Computed values

compound, space group, case, functional, remark, result, lab value
ZrSi3O8, P3, pressure: 1.5 GPa, PET-OMat-S (machine-learned potential), -, mean atomic volume 17.9 A^3/atom, -
Al8MnLa2, P4/mmm, -, MACE-MPA-0 (machine-learned potential), -, C44 59.11 GPa, -
TiNbNi4, F-43m, -, LDA, -, calculated VBM–CBM gap 0.00 eV, -
ordered Hf0.5Ti0.5N, P4/mmm, +1% biaxial strain parallel to (001), PBEsol, without LO-TO splitting, highest phonon wavenumber at q = 0 (without LO–TO splitting) 585 1/cm, -
rubidium graphite, P6/mmm, +1% biaxial strain parallel to (0001), r2SCAN+D4, -, calculated VBM–CBM gap 0.00 eV, "unstrained RbC8 (Fddd): band gap 0 eV (a metal, no gap)"
manganese telluride, Fm-3m, -, PBEsol, not the ground state, net magnetization 2.15 μ_B/atom, -
1T-phase tungsten diselenide, -, -, rev-vdW-DF2, -, bulk elastic modulus 49 GPa, WSe2 (P63/mmc): bulk modulus 72 GPa
VSiC2, P3m1, -, PBE, -, bulk elastic modulus 206 GPa, -
ordered PbS0.25Se0.75, Pmmm, -, SCAN, -, enthalpy of formation -0.61 eV/atom, -
Ge2ZrTiO6, I4mm, -, revPBE, -, m_e* 0.45 m_e, -
zinc selenide, P3m1, -, PBE0@PBE, -, calculated VBM–CBM gap 3.03 eV, "ZnSe (F-43m): band gap 2.58 eV (298 K, direct)"
Zn3Mn, Pm-3m, -, PBEsol, not the ground state, C12 76.94 GPa; C44 82.55 GPa; largest local magnetic moment (spin contribution) 2.493 Bohr magnetons; polycrystalline Poisson's ratio ν (Hill average) 0.252; longitudinal sound velocity v_l (polycrystalline) 4.794 km/s; polycrystalline shear wave velocity 2.760 km/s, "Zn3Mn (α): ordered moment 2.5 μB (for Mn, neutron diffraction)"
Al2B2N3Sb, Amm2, pressure: 6 GPa, PBEsol, -, maximum first-shell B–neighbour separation r_max 1.451 angstrom; relative volume change -6.947 %, -
PtLiO6Cl, P312, -, RPBE, -, calculated lowest direct band-gap energy E_dir 0.760 eV, -
CdBeSi2P4, I-4, pressure: 12 GPa, PBE, -, lowest zone-centre optic mode frequency (negative when imaginary) 85.43 1/cm, -
Co2NiSn6, P-3m1, -, SevenNet-0 (machine-learned potential), -, enthalpy of formation -0.12 eV/atom, -